Computed values

## ZrCdY2O6 [P2_1/c]
HSE06@PBE results
calculated direct gap Eg,dir: 3.450 eV

## NiAs-type CuSn
r2SCAN results
D(E) averaged from about 0.4 eV below to about 0.4 eV above EF: 0.339 states/eV per atom

## TaKRb2O8 [I-42m], neutral vacant O site (Va_O) (site 2 of 2), 24-atom simulation cell, with respect to the elemental phases
r2SCAN results
remark: doubtful: it includes the strain energy of another functional's geometry
energy of formation: -0.04 eV

## PbSiN2 [P3m1], sheet, 2 layers
LDA results
remark: doubtful
work function: 6.25 eV

## HgSbS3, nanosheet
PBE results
harmonic average of the effective mass of holes over crystal directions: 0.460 mₑ

## Al3Pt2 [P-3m1], Al-site Sn (Sn_Al) (11-fold site), doped at 1 in 27, biaxially strained by -0.8% in the (0001) plane
PBE results
D(E) averaged from about 0.4 eV below to about 0.4 eV above EF: 0.178 states/eV per atom

## SnCs4Te3S [R3m]
r2SCAN results
remark: doubtful: it includes the strain energy of another functional's geometry
formation energy: -1.04 eV/atom

## HfZr3Se8 [P-3m1], sheet, 2 layers
r2SCAN+rVV10 results
electron affinity (EA): 5.26 eV

## In4Te3 [R-3m]
PBEsol results
D(E) averaged from about 0.2 eV below to about 0.2 eV above EF: 0.481 states/eV per atom

## CdI2-type iron dibromide
PET-OMat-S (machine-learned potential) results
remark: doubtful: it includes the strain energy of another functional's geometry
formation energy: -0.55 eV/atom
experiment: formation enthalpy -57.15 kcal/mol (298 K)

## MoTiTe4 [P-6m2]
rev-vdW-DF2 results
D(E) averaged from about 0.4 eV below to about 0.4 eV above EF: 0.429 states/eV per atom

## ordered Mg0.25Cd0.25Zn0.5O [R3m], O-site N (N_O) (next to 4 Zn), ε_biaxial = +0.75%, strain plane (0001) in the ordered-cell basis, N doping level 25%
PBE results
calculated HOMO-LUMO energy gap ΔEHL: 0.000 eV